{"formula": "a-GaZnO (Ga:Zn = 1:5)", "case": "Zn atom (neighbours O at 1.92, 1.95 and 1.96 Å; H at 1.57 Å; nearest metal Zn at 2.93 Å; 1.57 Å from the defect) at interstitial H (charge -1; as H on metal; nearest metals Zn at 1.6 Å, Zn at 1.7 Å, Zn at 2.8 Å, Zn at 3.1 Å and Zn at 3.2 Å)", "xc": "DFT-r2SCAN", "remark": "such values missed their lab check; a learned potential made the glass; usually not the lowest form at this charge; includes a lasting rearrangement of the glass", "quadrupole coupling C_Q of ⁶⁷Zn [MHz]": -14.1, "field-gradient asymmetry η": 0.39}
{"formula": "a-InZnO (In:Zn = 1:2)", "case": "Zn atom (bonded to 4 O; 3.99 Å from the defect) at interstitial H (charge -1; as H on metal; nearest metals Zn at 1.6 Å, In at 1.8 Å, Zn at 2.3 Å, Zn at 3.3 Å and In at 3.4 Å)", "xc": "DFT-r2SCAN", "remark": "such values missed their lab check; a learned potential made the glass; usually not the lowest form at this charge", "quadrupole coupling C_Q of ⁶⁷Zn [MHz]": 21.8, "field-gradient asymmetry η": 0.79}
{"formula": "a-GaZnO (Ga:Zn = 1:2)", "case": "Zn atom (bonded to 4 O; 3.92 Å from the defect) at an O vacancy (charge 0; the missing O was bonded to 1 Ga and 3 Zn; nearest metals Zn at 1.4 Å, Ga at 1.7 Å, Zn at 2.5 Å, Zn at 2.7 Å and Zn at 2.8 Å)", "xc": "HSE06 on r²SCAN geometries", "remark": "such values missed their lab check; a learned potential made the glass", "quadrupole coupling C_Q of ⁶⁷Zn [MHz]": 30.8}
{"formula": "a-InZnO (In:Zn = 1:5)", "case": "Zn atom (bonded to 4 O at 1.96 to 2.01 Å), defect-free, quenched sample 5", "xc": "r²SCAN with semicore states", "remark": "such values missed their lab check; a learned potential made the glass; the sign means little, as η is near 1", "quadrupole coupling C_Q of ⁶⁷Zn [MHz]": -12.8}